[DFT (PBEsol)] SnGeS4 in P-42c (remark: doubtful): average electronic part of the relative permittivity = 6.372, lattice thermal conductivity at 300 K, averaged over x, y and z = 1.799 W/mK, κL (⊥ c, 300 K) = 1.577 W/mK, lattice thermal conductivity parallel to c (300 K) = 2.242 W/mK, average lattice thermal conductivity of the isotopically pure crystal at 300 K = 1.820 W/mK, mean long-wavelength refractive index = 2.524